Crystal	Case	Method	Remark	Result
Si(100)-(2×1), with one H on each dimer atom	reaction Si-H* + InCl3 → Si-InCl2* + HCl (ligand exchange on a hydrogen-ended surface), 1.18 nm² cell	transition-state theory on HSE06-D3(BJ)//r²SCAN+rVV10	not checked against measurements; a higher saddle may lie on the way; other bonds change too	base-10 logarithm of the forward reaction rate constant (s⁻¹) from the adsorbed complex at 300 °C 4.1; base-10 logarithm of the forward reaction rate constant (s⁻¹) from the adsorbed complex at 400 °C 5.4
OH-covered a-SiO2 with 4.1 OH sites per nm²	reaction O-H* + O-B(NMe2)2* → (O)2B(NMe2)* + HNMe2 (later ligand exchange; following O-H* + B(NMe2)3 → O-B(NMe2)2* + HNMe2; the grafted B is bonded to one O of the surface), cell area 1.45 nm²	transition-state theory on rev-vdW-DF2//r²SCAN+rVV10	r2SCAN+rVV10 missed its lab check on barriers; one patch of a glass that a learned potential made	log₁₀(k/s⁻¹) for barrier crossing at 100 °C 4.7; log₁₀(k/s⁻¹) for barrier crossing at 200 °C 6.4; log₁₀(k/s⁻¹) for barrier crossing at 300 °C 7.5; log₁₀(k/s⁻¹) for barrier crossing at 400 °C 8.2
otherwise H-saturated Ge(110)	reaction Si2H5* + H* → SiH2* + SiH4(g) (elimination from an adsorbed fragment; the group's SiH3 leaves with the other site's H) at two bonded surface atoms (Ge-Si2H5 and Ge-H), 1.36 nm² supercell	transition-state theory on rev-vdW-DF2//r²SCAN+rVV10	not checked against measurements	log10 of the rate constant in s⁻¹ at 300 °C -3.3; log10 of the rate constant in s⁻¹ at 400 °C -0.8; log10 of the rate constant in s⁻¹ at 500 °C 1.1
hydroxylated α-Al2O3 (0001) with a bridging OH density of 15.3 nm⁻²	reaction OH* + N2H4 → NHNH2* + H2O (surface group's replacement), cell area 1.37 nm²	transition-state theory on rev-vdW-DF2//r²SCAN+rVV10	not checked against measurements; a higher saddle may lie on the way; the product isn't quite the equation's; the products lie above the transition state	base-10 logarithm of the forward reaction rate constant (s⁻¹) from the adsorbed complex at 100 °C -22.7; base-10 logarithm of the forward reaction rate constant (s⁻¹) from the adsorbed complex at 200 °C -15.0; base-10 logarithm of the forward reaction rate constant (s⁻¹) from the adsorbed complex at 300 °C -10.0; base-10 logarithm of the forward reaction rate constant (s⁻¹) from the adsorbed complex at 400 °C -6.5
β-Si3N4(0001) (NH2: 6.0/nm², NH: 6.0/nm²)	reaction N-H* + N-Zr(C5H5)(NMe2)2* → (N)2Zr(C5H5)(NMe2)* + HNMe2 (later ligand exchange; following N-H* + ZrCp(NMe2)3 → N-Zr(C5H5)(NMe2)2* + HNMe2; the grafted Zr is bonded to one NH of the surface), cell area 1.50 nm²	transition-state theory on RPBE//r²SCAN+rVV10	r2SCAN+rVV10 missed its lab check on barriers; may be largely strain	log₁₀(k/s⁻¹) for barrier crossing at 100 °C -1.6; log₁₀(k/s⁻¹) for barrier crossing at 200 °C 1.4; log₁₀(k/s⁻¹) for barrier crossing at 300 °C 3.3; log₁₀(k/s⁻¹) for barrier crossing at 400 °C 4.7
otherwise clean 2×1 surface of fully strained Si0.5Ge0.5(001) on Si, in-plane strain −2.0%	reaction SiH2Cl* → SiH2* + Cl* (decomposition of an adsorbed fragment; the group's Cl moves to a surface Si atom that is three or more bonds from its site, and its Si atom bonds to a surface Si atom that is two bonds from its site) at the two atoms of one dimer (Si-SiH2Cl and Si-Cl), 2.36 nm² supercell	transition-state theory on HSE06-D3(BJ)//r²SCAN+rVV10	r2SCAN+rVV10 missed its lab check on barriers; a state with two lone dangling bonds may have a lower, spin-polarized form; one random arrangement of the alloy; the reference surface relaxed to a lower form	log10 of the rate constant in s⁻¹ at 400 °C 7.5; log10 of the rate constant in s⁻¹ at 600 °C 8.5; log10 of the rate constant in s⁻¹ at 800 °C 9.2; log10 of the rate constant in s⁻¹ at 1000 °C 9.6
GaSb (110) surface, otherwise clean	reaction C2H5* + H* → C2H6(g) (recombinative desorption) at two bonded surface atoms (Ga-C2H5 and Sb-H), 1.58 nm² supercell	transition-state theory on ωB97M-V//r²SCAN+rVV10	r2SCAN+rVV10 missed its lab check on barriers	log10 of the rate constant in s⁻¹ at 400 °C 1.3; log10 of the rate constant in s⁻¹ at 550 °C 3.4; log10 of the rate constant in s⁻¹ at 700 °C 4.9
hydroxylated monoclinic HfO2(-111), with 2.3 terminal OH and 2.3 bridging OH per nm²	reaction O-H* + NbF5 → O-NbF4* + HF (first ligand exchange), 1.31 nm² cell	transition-state theory on HSE06-D3(BJ)//r²SCAN+rVV10	r2SCAN+rVV10 missed its lab check on barriers; other bonds change too; the products lie above the transition state	base-10 logarithm of the forward reaction rate constant (s⁻¹) from the adsorbed complex at 100 °C 0.1; base-10 logarithm of the forward reaction rate constant (s⁻¹) from the adsorbed complex at 200 °C 2.8; base-10 logarithm of the forward reaction rate constant (s⁻¹) from the adsorbed complex at 300 °C 4.5; base-10 logarithm of the forward reaction rate constant (s⁻¹) from the adsorbed complex at 400 °C 5.8
NH2/H-terminated GaN(10-10) (one NH2 per surface Ga, one H per surface N)	reaction N-GaMe2* + N2H4 → N-GaMe(NHNH2)* + CH4 (co-reactant's ligand exchange; following N-H* + GaMe3 → N-GaMe2* + CH4; the grafted Ga is bonded to one N and one NH2 of the surface), cell area 0.99 nm²	transition-state theory on r²SCAN+rVV10	this method missed its lab check on barriers	base-10 logarithm of the forward reaction rate constant (s⁻¹) from the adsorbed complex at 100 °C -11.8; base-10 logarithm of the forward reaction rate constant (s⁻¹) from the adsorbed complex at 200 °C -6.6; base-10 logarithm of the forward reaction rate constant (s⁻¹) from the adsorbed complex at 300 °C -3.1; base-10 logarithm of the forward reaction rate constant (s⁻¹) from the adsorbed complex at 400 °C -0.7